Computed values

single Rh atom on suspended single-layer 1H-MoS₂ with one V_S in the top face, at the transition state for passing through by r²SCAN+rVV10 → z − z_mid, with z_mid the mid-plane of the sheet -0.04 Å, q_Bader(Rh) -0.22 e, Hirshfeld-partitioned spin magnetization on Rh 0.31 μ_B, total spin moment M_tot 1 μ_B, shortest Rh–Mo interatomic distance 2.24 Å, shortest Rh–S interatomic distance 2.30 Å
wurtzite GaN doped with 4.17% La on the cation sites, stress-free, one quasi-random Ga46La2N48 cell by DFT-PBEsol (remark: not checked against measurements) → ε_⊥(0) relative to c at fixed strain 10.95, ε_33^S (static) 12.16